Calculated properties

formula, space group, theory, result
CdIn3Sb3Te, R3m, r2SCAN+rVV10, calculated smallest direct gap 0.25 eV
MgSnAsP, I212121, DD-RSH-CAM with spin-orbit coupling, calculated band-gap energy 1.81 eV